Simulation summary

orthorhombic CePtZn(001) surface [Pnma, #62], 4.0 Å film by GGA-PBEsol -> near-Fermi-level density of states (DOS, window half-width ≈ 0.2 eV) 2.763 states/eV per atom, spin polarisation of the electronic states near the Fermi level 71.14 %, maximum local spin moment 0.870 μB
monoclinic Mg₂Zn₃Al₂(110) surface [C2/m, #12], 11.1 Å film by r²SCAN -> near-Fermi-level density of states (DOS, window half-width ≈ 0.2 eV) 0.330 states/eV per atom
CTa₂, (112̄0)-cut slab, about 8 Å thick, with Sc for the outermost Ta by LDA -> near-Fermi-level density of states (DOS, window half-width ≈ 0.2 eV) 0.887 states/eV per atom
K2BF6 [Cm] by r²SCAN -> near-Fermi-level density of states (DOS, window half-width ≈ 0.2 eV) 0.475 states/eV per atom
rhombohedral BaPdZnAl(112̄0) surface [R3m, #160], 8.7 Å film by WC (remark: doubtful) -> near-Fermi-level density of states (DOS, window half-width ≈ 0.2 eV) 0.741 states/eV per atom
monoclinic RbCuTe₃ [C2/c, #15] by LDA (remark: doubtful) -> near-Fermi-level density of states (DOS, window half-width ≈ 0.2 eV) 0.303 states/eV per atom
orthorhombic BaLaSi₂ [Cmcm, #63] by HSE06 -> near-Fermi-level density of states (DOS, window half-width ≈ 0.2 eV) 0.562 states/eV per atom
monoclinic Ta₈Nb₃(110) surface [C2/m, #12], 4.4 Å film by r²SCAN -> near-Fermi-level density of states (DOS, window half-width ≈ 0.2 eV) 1.148 states/eV per atom
TaAl₆, (101)-cut slab, about 8 Å thick ({771} on the underlying cubic axes) by GGA-PBEsol -> near-Fermi-level density of states (DOS, window half-width ≈ 0.2 eV) 0.586 states/eV per atom
cubic RhNiCuGa(110) surface [F4̄3m, #216], 8.2 Å film by HSE06 (remark: doubtful) -> near-Fermi-level density of states (DOS, window half-width ≈ 0.2 eV) 0.367 states/eV per atom
Ta₃Mo, (100)-cut slab, about 9 Å thick ({110} on the underlying cubic axes), with W for the outermost Mo by HISS -> near-Fermi-level density of states (DOS, window half-width ≈ 0.2 eV) 0.745 states/eV per atom
orthorhombic TaMoO₄(100) surface [Cmmm, #65], 3.5 Å film by HSE06 (remark: doubtful: the k-mesh, or the interpolation on it, may be too coarse) -> near-Fermi-level density of states (DOS, window half-width ≈ 0.2 eV) 0.249 states/eV per atom